r2SCAN predicts that Fe5Al3O12 [P1] has a maximum magnetic moment on an individual atom of 3.83 μB, a μ_0M of 0.31 T and an energy by which FM order is favored over the best competing order of -140 meV per magnetic atom.

r2SCAN+rVV10 gives TiTl2F6 [Fm-3m] a shear modulus of elasticity of 7 GPa and a Young's modulus E of 19 GPa.

r2SCAN predicts that Hf(AsO4)Cl [P4/nmm] (gap: HSE06, wavelength: 589, thickness: 500) has a calculated Kane energy at the minimum direct band gap of 0.00 eV.

r2SCAN gives Os3Ce2CaSi3 [P4/nmm] a density ρ of 8.80 g/cm^3 and a Fermi-level density of states of 0.80 per eV per atom.